Computed values

| crystal | symmetry | case | method | result |
|---|---|---|---|---|
| LaTeF | P4/nmm | - | a learned potential, on slabs that it relaxed and DFT didn't | area-weighted surface energy of the Wulff shape (MLIP-relaxed slabs, no DFT relaxation) 0.60 J/m2; area fraction of the dominant facet family in the Wulff shape (MLIP-relaxed slabs, no DFT relaxation) 48 %; flatness of the Wulff polyhedron based on surface slabs relaxed only with a machine-learned force field 1.59; equilibrium crystal shape (ECS) elongation from MLFF-relaxed slabs without DFT relaxation 1; Wulff shape sphericity (MLIP-relaxed slabs, no DFT relaxation) 0.88 |
| Cu2ZnO4 | I4_1/amd | - | a learned potential, on slabs that it relaxed and DFT didn't | area-weighted surface energy of the Wulff shape (MLIP-relaxed slabs, no DFT relaxation) 1.26 J/m2; area fraction of the dominant facet family in the Wulff shape (MLIP-relaxed slabs, no DFT relaxation) 58 %; flatness of the Wulff polyhedron based on surface slabs relaxed only with a machine-learned force field 1.75; equilibrium crystal shape (ECS) elongation from MLFF-relaxed slabs without DFT relaxation 1; Wulff shape sphericity (MLIP-relaxed slabs, no DFT relaxation) 0.90 |
| BaSeO3 | P2_1/m | - | a learned potential, on slabs that it relaxed and DFT didn't | area-weighted surface energy of the Wulff shape (MLIP-relaxed slabs, no DFT relaxation) 0.43 J/m2; area fraction of the dominant facet family in the Wulff shape (MLIP-relaxed slabs, no DFT relaxation) 45 %; flatness of the Wulff polyhedron based on surface slabs relaxed only with a machine-learned force field 1.35; equilibrium crystal shape (ECS) elongation from MLFF-relaxed slabs without DFT relaxation 1.06; Wulff shape sphericity (MLIP-relaxed slabs, no DFT relaxation) 0.85 |
| MgInAlO4 | C2/m | - | a learned potential, on slabs that it relaxed and DFT didn't | area-weighted surface energy of the Wulff shape (MLIP-relaxed slabs, no DFT relaxation) 1.03 J/m2; area fraction of the dominant facet family in the Wulff shape (MLIP-relaxed slabs, no DFT relaxation) 45 %; flatness of the Wulff polyhedron based on surface slabs relaxed only with a machine-learned force field 1.45; equilibrium crystal shape (ECS) elongation from MLFF-relaxed slabs without DFT relaxation 1.07; Wulff shape sphericity (MLIP-relaxed slabs, no DFT relaxation) 0.82 |
| HfCd2B | P-3m1 | - | a learned potential, on slabs that it relaxed and DFT didn't | area-weighted surface energy of the Wulff shape (MLIP-relaxed slabs, no DFT relaxation) 1.33 J/m2; area fraction of the dominant facet family in the Wulff shape (MLIP-relaxed slabs, no DFT relaxation) 41 %; flatness of the Wulff polyhedron based on surface slabs relaxed only with a machine-learned force field 1.61; equilibrium crystal shape (ECS) elongation from MLFF-relaxed slabs without DFT relaxation 1; Wulff shape sphericity (MLIP-relaxed slabs, no DFT relaxation) 0.89 |
| BaEuO2 | R-3m | - | a learned potential, on slabs that it relaxed and DFT didn't | area-weighted surface energy of the Wulff shape (MLIP-relaxed slabs, no DFT relaxation) 0.55 J/m2; area fraction of the dominant facet family in the Wulff shape (MLIP-relaxed slabs, no DFT relaxation) 100 %; flatness of the Wulff polyhedron based on surface slabs relaxed only with a machine-learned force field 1; equilibrium crystal shape (ECS) elongation from MLFF-relaxed slabs without DFT relaxation 1.02; Wulff shape sphericity (MLIP-relaxed slabs, no DFT relaxation) 0.81 |
| RbNdO2 | R-3m | - | a learned potential, on slabs that it relaxed and DFT didn't | area-weighted surface energy of the Wulff shape (MLIP-relaxed slabs, no DFT relaxation) 0.60 J/m2; area fraction of the dominant facet family in the Wulff shape (MLIP-relaxed slabs, no DFT relaxation) 84 %; flatness of the Wulff polyhedron based on surface slabs relaxed only with a machine-learned force field 1.13; equilibrium crystal shape (ECS) elongation from MLFF-relaxed slabs without DFT relaxation 1; Wulff shape sphericity (MLIP-relaxed slabs, no DFT relaxation) 0.84 |
| alpha-Mg3Bi2 | - | face: (0 0 1) | a learned potential, on slabs that it relaxed and DFT didn't | area-weighted surface energy of the Wulff shape (MLIP-relaxed slabs, no DFT relaxation) 0.50 J/m2; area fraction of the dominant facet family in the Wulff shape (MLIP-relaxed slabs, no DFT relaxation) 69 %; flatness of the Wulff polyhedron based on surface slabs relaxed only with a machine-learned force field 1; equilibrium crystal shape (ECS) elongation from MLFF-relaxed slabs without DFT relaxation 1.17; Wulff shape sphericity (MLIP-relaxed slabs, no DFT relaxation) 0.90; Wulff area fraction of {001} from slabs relaxed with a machine-learned potential and not with DFT 6 % |
| Y2Rh5B2Sb | P4/mbm | - | a learned potential, on slabs that it relaxed and DFT didn't | area-weighted surface energy of the Wulff shape (MLIP-relaxed slabs, no DFT relaxation) 1.92 J/m2; area fraction of the dominant facet family in the Wulff shape (MLIP-relaxed slabs, no DFT relaxation) 30 %; flatness of the Wulff polyhedron based on surface slabs relaxed only with a machine-learned force field 1.08; equilibrium crystal shape (ECS) elongation from MLFF-relaxed slabs without DFT relaxation 1; Wulff shape sphericity (MLIP-relaxed slabs, no DFT relaxation) 0.96 |
| BaGdSb | I4/mmm | face: (0 0 1) | a learned potential, on slabs that it relaxed and DFT didn't | area-weighted surface energy of the Wulff shape (MLIP-relaxed slabs, no DFT relaxation) 0.56 J/m2; area fraction of the dominant facet family in the Wulff shape (MLIP-relaxed slabs, no DFT relaxation) 47 %; flatness of the Wulff polyhedron based on surface slabs relaxed only with a machine-learned force field 2.04; equilibrium crystal shape (ECS) elongation from MLFF-relaxed slabs without DFT relaxation 1; Wulff shape sphericity (MLIP-relaxed slabs, no DFT relaxation) 0.84; Wulff area fraction of {001} from slabs relaxed with a machine-learned potential and not with DFT 47 % |
| Ti3Cd2 | P-3m1 | face: (0 0 1) | a learned potential, on slabs that it relaxed and DFT didn't | area-weighted surface energy of the Wulff shape (MLIP-relaxed slabs, no DFT relaxation) 1.44 J/m2; area fraction of the dominant facet family in the Wulff shape (MLIP-relaxed slabs, no DFT relaxation) 31 %; flatness of the Wulff polyhedron based on surface slabs relaxed only with a machine-learned force field 1.32; equilibrium crystal shape (ECS) elongation from MLFF-relaxed slabs without DFT relaxation 1; Wulff shape sphericity (MLIP-relaxed slabs, no DFT relaxation) 0.93; Wulff area fraction of {001} from slabs relaxed with a machine-learned potential and not with DFT 31 % |
| Mo2Ga2C | P6_3/mmc | - | a learned potential, on slabs that it relaxed and DFT didn't | area-weighted surface energy of the Wulff shape (MLIP-relaxed slabs, no DFT relaxation) 2.05 J/m2; area fraction of the dominant facet family in the Wulff shape (MLIP-relaxed slabs, no DFT relaxation) 42 %; flatness of the Wulff polyhedron based on surface slabs relaxed only with a machine-learned force field 1; equilibrium crystal shape (ECS) elongation from MLFF-relaxed slabs without DFT relaxation 1.11; Wulff shape sphericity (MLIP-relaxed slabs, no DFT relaxation) 0.91 |
| EuSn2Sb2 | P-3m1 | face: (0 0 1) | a learned potential, on slabs that it relaxed and DFT didn't | area-weighted surface energy of the Wulff shape (MLIP-relaxed slabs, no DFT relaxation) 0.36 J/m2; area fraction of the dominant facet family in the Wulff shape (MLIP-relaxed slabs, no DFT relaxation) 52 %; flatness of the Wulff polyhedron based on surface slabs relaxed only with a machine-learned force field 2.46; equilibrium crystal shape (ECS) elongation from MLFF-relaxed slabs without DFT relaxation 1; Wulff shape sphericity (MLIP-relaxed slabs, no DFT relaxation) 0.76; Wulff area fraction of {001} from slabs relaxed with a machine-learned potential and not with DFT 52 % |
| SrLaBiTe | P4/mmm | face: (0 0 1) | a learned potential, on slabs that it relaxed and DFT didn't | area-weighted surface energy of the Wulff shape (MLIP-relaxed slabs, no DFT relaxation) 0.52 J/m2; area fraction of the dominant facet family in the Wulff shape (MLIP-relaxed slabs, no DFT relaxation) 65 %; flatness of the Wulff polyhedron based on surface slabs relaxed only with a machine-learned force field 1.1; equilibrium crystal shape (ECS) elongation from MLFF-relaxed slabs without DFT relaxation 1; Wulff shape sphericity (MLIP-relaxed slabs, no DFT relaxation) 0.81; Wulff area fraction of {001} from slabs relaxed with a machine-learned potential and not with DFT 35 % |
| Pr4Zn2P2O5 | R-3m | - | a learned potential, on slabs that it relaxed and DFT didn't | area-weighted surface energy of the Wulff shape (MLIP-relaxed slabs, no DFT relaxation) 0.94 J/m2; area fraction of the dominant facet family in the Wulff shape (MLIP-relaxed slabs, no DFT relaxation) 42 %; flatness of the Wulff polyhedron based on surface slabs relaxed only with a machine-learned force field 1.83; equilibrium crystal shape (ECS) elongation from MLFF-relaxed slabs without DFT relaxation 1; Wulff shape sphericity (MLIP-relaxed slabs, no DFT relaxation) 0.85 |
| Y2Ni2I | P63/mmc | - | a learned potential, on slabs that it relaxed and DFT didn't | area-weighted surface energy of the Wulff shape (MLIP-relaxed slabs, no DFT relaxation) 0.80 J/m2; area fraction of the dominant facet family in the Wulff shape (MLIP-relaxed slabs, no DFT relaxation) 50 %; flatness of the Wulff polyhedron based on surface slabs relaxed only with a machine-learned force field 2.29; equilibrium crystal shape (ECS) elongation from MLFF-relaxed slabs without DFT relaxation 1; Wulff shape sphericity (MLIP-relaxed slabs, no DFT relaxation) 0.83 |